compound  case  theory  remark  E_vac − E_CBM [eV]
ordered W0.5Mo0.5Se2  two-dimensional structure, uniaxially strained in-plane by +1.5%, normal to a shortest lattice vector, remaining dimensions unchanged  PBE  -  3.73
P (phosphorus)  two-dimensional structure, in-plane εxx = εyy = +1.6%  MS2  -  3.80
ordered GaInSe0.5Te2.5  two-dimensional structure  PBE  doubtful  3.99
ordered MoSe0.5S1.5  two-dimensional structure, in-plane εxx = εyy = +1.6%  PBE  doubtful  4.22
SnS2 (tin disulfide)  two-dimensional structure, uniaxially strained by +1.6% along a shortest lattice vector  WC  -  5.34
PtSSe  two-dimensional structure  LDA  -  4.65
AgCrP2Se6  two-dimensional structure, in-plane uniaxial ε = +3.6%, ⊥ shortest lattice translation  LDA  -  4.70
CrOCl (chromium(III) oxychloride)  two-dimensional structure  optB86b-vdW  -  5.04
SnCdSeTe  two-dimensional structure  r²SCAN  -  3.73
ZnGeBr6  two-dimensional structure  PBEsol  -  5.34
PbO (lead(II) oxide)  two-dimensional structure, uniaxially strained by +2% along a shortest lattice vector  PBE0@PBE  -  1.67
ZrSnS4  two-dimensional structure, in-plane uniaxial ε = +2.4%, ⊥ shortest lattice translation  LDA  -  6.59
PbSnCl4  sheet, +1% uniaxial strain along a shortest lattice vector  HSE06@PBE  -  4.11
BN (boron nitride)  two-dimensional structure  WC  -  1.48
BiSbS3  two-dimensional structure, uniaxially strained in-plane by +1.5%, normal to a shortest lattice vector, remaining dimensions unchanged  PBEsol  doubtful  5.39
InGaTe2  sheet  r²SCAN  doubtful  3.96